[PBEsol] tetragonal ordered Sr3Si0.5Ge0.5O (space group P4/mmm): elastic constant C44 = 39.28 GPa, Poisson's ratio (Hill average) = 0.188, longitudinal speed of sound in a polycrystal = 4.905 km/s, transverse speed of sound in a polycrystal = 3.042 km/s, elastic Debye temperature = 342.1 K
[SG4] tetragonal calcium magnesium antimonide (CaMgSb2) (space group I4/mmm): elastic constant C44 = 28.16 GPa, Poisson's ratio (Hill average) = 0.207, longitudinal speed of sound in a polycrystal = 4.129 km/s, transverse speed of sound in a polycrystal = 2.510 km/s, elastic Debye temperature = 277.1 K